Simulation summary

Compound; Space group; System; Method; Remark; Result
a-InGaZnO (In:Ga:Zn = 1:4:1); -; O atom (neighbours Ga at 1.80 Å (which has 4 O), Ga at 1.81 Å (4 O), Ga at 2.03 Å (6 O)), quenched sample no. 6, free of defects; r²SCAN; "not checked against measurements; a learned potential made the glass"; initial-state O 1s binding-energy shift (relative to its element's mean in the defect-free film) -0.32 eV
reaction Hf(NH3)Cp2Cl2* → Hf(HCl)(NH2)Cp2Cl* on Hf/N-terminated HfN(100); -; -; RPBE//rev-vdW-DF2; "the barrier may be far too high, as the path may not begin at the reactant's lowest pose; only an estimate, as no saddle converged"; activation barrier from the adsorbed reactant 2.59 eV
Ru(0001) surface with a (2×2) overlayer of O in hcp hollows at 0.25 ML coverage; -; band of the symmetric C-H stretch of CH3 bonded to Pt (2 modes per cell) at the reacting site after the step Pt(MeCp)Me3 → Pt(MeCp)Me2* + Me*, supercell cross-section 1.0 nm²; rev-vdW-DF2; "such values missed their lab check in r2SCAN+rVV10; the product may have lower forms"; harmonic wavenumber (intensity-weighted mean) 2927 cm-1
GaN; -; Ru_Ga, charge +2, spin 1/2, about Cs symmetry, nucleus: Ru with 4 N at 1.88 to 1.93 Å, part of the defect and with the most spin; HSE06; -; "net spin on the atom (in its Voronoi cell) 0.651 electrons; net s spin on the atom (in its PAW sphere) 0.003 electrons; net p spin on the atom (in its PAW sphere) -0.005 electrons; net d spin on the atom (in its PAW sphere) 0.639 electrons; net f spin on the atom (in its PAW sphere) -0.001 electrons"
atomic I adsorbed on Al-terminated D023-ZrAl3(110); -; -; detailed balance with unit sticking on rev-vdW-DF2; this method missed its lab check on binding energies; "log10 of the desorption rate constant in s⁻¹ (200 °C) -18.7; log10 of the desorption rate constant in s⁻¹ (300 °C) -13.0; log10 of the desorption rate constant in s⁻¹ (400 °C) -9.0"
hydroxylated monoclinic HfO2(-111), with 2.3 terminal OH and 2.3 bridging OH per nm²; -; "V atom (in C6H14O3V; bonded to 3 O, and to 2 O of the surface) of the adsorbed product of the step O-H* + VO(OiPr)3 → O-VO(OiPr)2* + iPrOH, coverage 0.76 per nm²"; PBEsol ΔSCF on r2SCAN+rVV10 geometries; "its lab check passed, but had no case like this; its calibration, in a metal, may not carry over; the product may have lower forms; less sure, as electrons probably drifted into a level that the hole pulls down; less sure for a transition metal in a compound"; core-level V 2p3/2 binding energy (from the vacuum level of the adsorbate-free surface, calibrated to one measured line) 521.50 eV
a-InGaZnO (In:Ga:Zn = 2:1:2); -; "Zn atom (neighbours O at 1.91, 1.93 and 2.05 Å; H at 1.70 Å; nearest metal Zn at 2.52 Å; 1.7 Å from the defect) at an O vacancy holding one H (charge +1; as H on metal; the missing O was bonded to 1 In and 3 Zn; nearest metals Zn at 1.9 Å, Zn at 2.3 Å, Zn at 2.5 Å, In at 2.8 Å and Zn at 3.8 Å)"; HSE06 on r2SCAN geometries; "such values missed their lab check; a learned potential made the glass; the sign means little, as η is near 1"; "quadrupole coupling C_Q of ⁶⁷Zn -21.1 MHz; field-gradient asymmetry η 0.95"
near-interface O vacancy with incorporated N in the Si4O5N2/Si(001) stack; -; within non-crystalline Si4O5N2, 0.3 Å from interface no. 1; HISS; "one site in one model; the same calculation in HSE06 missed its lab check"; "transition level above valence band of Si (+1/0) 0.04 eV; transition level above valence band of Si (0/-1) 0.32 eV"
gaseous Cu(OMe)2; -; name: dimethoxocopper; binary-encounter-Bethe (BEB) theory on G0W0 levels//ωB97X-D3(BJ); not checked against measurements; "peak total electron-impact ionization cross section 13.1 Å²; electron energy at the peak of the ionization cross section 94 eV"
pristine wurtzite ZnO(10-10); -; O atom (bonded to Mo, and to Zn of the surface) of intact adsorbed MoO2Cl2, coverage 0.75 × 10¹⁴ cm⁻²; PBEsol ΔSCF on r2SCAN+rVV10 geometries; "not checked against measurements; partly dissociated, with a bond stretched by over 18%; at best metastable, as a reacted form is lower; less sure, as electrons probably drifted into a level that the hole pulls down"; core-level O 1s binding-energy shift (relative to O bonded to Mo in gaseous MoO2Cl2) -2.05 eV
5-atom Rh cluster on clean h-La2O3(0001); -; most stable configuration found, no reaction with the surface; r2SCAN+rVV10; this method missed its lab check; "binding energy per atom against isolated adatoms (positive if bound) 1.32 eV; energy to detach one atom as an isolated adatom 2.14 eV; energy per atom relative to the bulk metal 2.06 eV; binding energy per atom against free atoms (positive if bound) 3.73 eV; energy to split into adsorbed clusters of 3 and 2 atoms 3.04 eV"
fifth transition state in the aqueous cleavage of the Ge-O bond of Ge(OH)F2-OSiH3 (a cluster model of SiGe's oxide) by water; -; "3 further explicit waters, in pure water, associative path; at this point: Ge-O breaks"; B3LYP-D4/C-PCM; -; "Ge-O distance (bond to the leaving group) 2.902 Å; magnitude of the imaginary frequency 60 cm-1"
Zn(C2H5)2 adsorbed on the clean (100) surface of NiO; -; molecular adsorption, coverage 0.73 nm⁻²; r2SCAN+rVV10; no Hubbard U; "deformation energy of the surface 0.14 eV; deformation energy of the adsorbate 0.38 eV; interaction energy of the deformed adsorbate and surface -1.89 eV; nonlocal dispersion term of the adsorption energy -0.55 eV"
amorphous-phase ZnSnO3; -; reaction Sn-O + H2O → Sn-OH + H-O of one molecule with one Sn-O bond, site: one bond selected for low TS energy, length: 2.02 Å, attacked Sn neighbours: 5 O, leaving O neighbours: 1 Zn + 2 Sn, angles to the bond at O: 117°, 141°; PBE0-D3(BJ) on r2SCAN+rVV10 geometries; "the same calculation in r2SCAN+rVV10 missed its lab check on reaction energies; a learned potential made the glass; other bonds change too; the search is unsure in glasses with a metal; the energy may include a settling of the glass"; reaction energy (from the free gas and the empty glass, negative if favourable) -0.04 eV
a-SiO2 surface at a free OH coverage of 1.4 per nm²; -; one impact of a neutral 5 eV Cl atom, normal incidence, impact line 0.34 Å from an O atom 0.6 Å below the top and 1.46 Å from a Si atom 1.2 Å below the top, slab at 0 K; r2SCAN molecular dynamics; "the total energy wasn't well conserved; one trajectory, not a mean; a learned potential made the glass"; "greatest recoil energy of any of the slab's O atoms 2.31 eV; greatest recoil energy of any of the slab's Si atoms 0.34 eV; greatest recoil energy of any of the slab's H atoms 0.20 eV"
amorphous In-Ga-Zn oxide (In:Ga:Zn = 4:2:3); -; O atom (of those within 4 Å) whose 1s level changes most at an O vacancy (charge 0); r2SCAN with half a core hole; "such values missed their lab check; a learned potential made the glass; some sites may ionize in a larger cell; some sites include a lasting rearrangement of the glass"; "onset of the O K-edge absorption (where the cross-section reaches 0.25 Mb, with 1 eV broadening, calibrated to ZnO's measured peak, mean over the 4 sites where it's bonded to 1 In, 1 Ga and 1 Zn) 531.48 eV; centroid of the O K-edge absorption (over 528 to 548 eV, with 1 eV broadening, calibrated to ZnO's measured peak, mean over 23 sites) 538.60 eV; centroid of the O K-edge absorption (over 528 to 548 eV, with 1 eV broadening, calibrated to ZnO's measured peak, lowest of 23 sites) 538.02 eV; centroid of the O K-edge absorption (over 528 to 548 eV, with 1 eV broadening, calibrated to ZnO's measured peak, highest of 23 sites) 539.15 eV; scatter (1σ) of the centroid of the O K-edge absorption (over 23 sites) 0.31 eV; centroid of the O K-edge absorption (over 528 to 548 eV, with 1 eV broadening, calibrated to ZnO's measured peak, mean over the 3 sites where it's bonded to 2 In, 1 Ga and 1 Zn) 538.69 eV"
monoclinic HfO2(001)/amorphous SiO2 stack; -; "added Al atom (bonded to 5 O at 1.77 to 2.00 Å; 1.0 Å into the monoclinic HfO2 from the interface) at an O vacancy with 2 Al in place of 2 Hf beside it (charge +2; 1.2 Å into the monoclinic HfO2 from the interface) in a stack"; r2SCAN ΔSCF on HSE06 geometries; "atoms' shifts narrowly missed their lab check; one small model of the interface; atoms move off their sites"; core-level Al 2p binding energy (from the valence band maximum of monoclinic HfO2, calibrated to one measured line) 73.55 eV
HfZrO4; Pc; Sc on Hf's site next to interstitial H, an ordered alloy, in its lowest form at each charge; HSE06; "the supercell may bias an open shell's anisotropy; not checked against measurements"; "change in formation energy at a hydrostatic volume change of -1.5% (charge +1, Fermi level at the valence band top) 42 meV; change in formation energy at a hydrostatic volume change of +1.5% (charge +1, Fermi level at the valence band top) -48 meV; change in formation energy at -2% biaxial strain in the (001) plane (charge +1, Fermi level at the valence band top) 1 meV; change in formation energy at +2% biaxial strain in the (001) plane (charge +1, Fermi level at the valence band top) -31 meV; change in formation energy at -1% strain under uniaxial stress along [100] (charge +1, Fermi level at the valence band top) 6 meV; change in formation energy at +1% strain under uniaxial stress along [100] (charge +1, Fermi level at the valence band top) -9 meV"
the reaction SiCl2* → SiCl* + Cl* on HfSi(210); -; -; non-spin-polarized r2SCAN+rVV10//rev-vdW-DF2 in VASP; "the same calculation in rev-vdW-DF2 missed its lab check; these minima needn't be the lowest"; "forward barrier from the local minimum just before the transition state 0.170 eV; reverse barrier from the local minimum just after the transition state 0.462 eV"
α-Al2O3; -; Rh_Al, charge -1, spin 1/2, about C1 symmetry, nucleus: O with 3 Al at 1.78 to 1.93 Å and 1 Rh at 2.21 Å, 2.21 Å from the atom with the most spin; HSE06; -; net p spin on the atom (in its PAW sphere) 0.074 electrons
elementary step CH3OH* ⟶ CH2OH* + H* on a Rh(211) surface precovered with hexafluoroacetylacetonate at 1.7 nm⁻²; -; 1.78 nm² cell, hfac: hexafluoroacetylacetonate; RPBE//rev-vdW-DF2; "the layer has a lower arrangement that the search missed; the layer rearranges into a higher form than its reference, and a lower one may exist; the search may have missed a lower arrangement of the layer; any barrier to entering the layer is left out"; energy of the transition state relative to the gas-phase reactant 0.81 eV
layered hexagonal (held flat) Al0.75Sc0.25N with Hf on 6.25% of the cation sites and compensating vacancies on 2.08% of the cation sites; -; clamped to the wurtzite phase's (0001) plane at +1% biaxial strain, one quasi-random Al32Sc12Hf3N48 cell; HSE06 on r2SCAN+rVV10 geometries; not checked against measurements; energy relative to the wurtzite film 145.4 meV per formula unit
alpha-AlF3; #167; Ca_Al; r2SCAN with HSE06 band edges; "a further charge may be stable; this method missed its lab check"; "highest stable charge 0.00 e; lowest stable charge -1 e"
AlN; -; K_Al, charge -1, spin 1/2, about Cs symmetry, nucleus: Al with 4 N at 1.86 to 1.89 Å, 1.88 Å from the atom with the most spin, mean of 2 alike; HSE06; the isotropic part lacks core polarization; "isotropic ²⁷Al hyperfine coupling a -27.7 MHz; axial ²⁷Al hyperfine coupling b (A∥ = a + 2b) 0.72 MHz"
zinc-blende GaP; F-43m; Cd on Ga's site next to Cd on Ga's site, charge -1, spin 1/2, about C2v symmetry, nucleus: Cd with 4 P at 2.48 to 2.52 Å, part of the defect, 2.52 Å from the atom with the most spin, mean of 2 alike; HSE06; the isotropic part lacks core polarization; "isotropic ¹¹¹Cd hyperfine coupling a 135 MHz; axial ¹¹¹Cd hyperfine coupling b (A∥ = a + 2b) -26.7 MHz"
a-InGaZnO (In:Ga:Zn = 10:1:1); -; "O atom (bonded to 4 In; 3.67 Å from the defect) at interstitial H (charge +1; as a hydroxyl; nearest metals In at 2.6 Å, In at 2.6 Å, Zn at 2.7 Å, In at 2.8 Å and In at 3.3 Å)"; r²SCAN; "such values missed their lab check; a learned potential made the glass"; "quadrupole coupling C_Q of ¹⁷O 1.84 MHz; field-gradient asymmetry η 0.51"
zinc-blende CdTe; F-43m; P on Te's site next to P on Te's site, charge +1, C2v symmetry; r²SCAN; -; "bond length P-P (at the defect, 64-site cell, one k-point) 2.169 Å; net spin moment 1 μB"
dissociation of adsorbed CCHCHCC into adsorbed CHCC and CHC on the Si-terminated Mo5Si3(110) surface; -; -; r2SCAN+rVV10//rev-vdW-DF2; the same calculation in rev-vdW-DF2 missed its lab check; activation barrier from the adsorbed reactant 1.95 eV
Si(100)-(2×1), with one H on each dimer atom; -; band of the symmetric Al-C stretch of CH3 bonded to Al (one mode per cell) at the reacting site after the step Si-H* + AlMe3 → Si-AlMe2* + CH4, 1.2 nm² cell; GGA-PBEsol; the product may have lower forms; mean length of the stretching bonds 1.955 Å
the reaction H2* → 2 H* on Ni-terminated δ-Ni2Si(100) (axes b < a < c) precovered with 13.4 Si per nm²; -; 1.05 nm² cell; harmonic transition-state theory on RPBE//rev-vdW-DF2; the surface itself rearranges; log10 of the backward rate constant in s⁻¹ (300 °C, per site at unit coverages) -4.3
bixbyite Y2O3; -; Sn_i, in the energetically most favorable arrangement on its migration route; HSE06; not checked against measurements; "lowest principal value of the elastic dipole (positive if it expands the crystal) (charge +4, Fermi level at the valence band top) 13.2 eV; middle principal value of the elastic dipole (positive if it expands the crystal) (charge +4, Fermi level at the valence band top) 13.2 eV; highest principal value of the elastic dipole (positive if it expands the crystal) (charge +4, Fermi level at the valence band top) 15.9 eV"
EtOH adsorbed on bare Ge(111), with adatoms and rest atoms (2×2); -; molecular adsorption, coverage 0.60 nm⁻²; r2SCAN+rVV10; -; "net Bader charge on the adsorbate -0.01 e; vacuum level shift on adsorption -0.18 eV"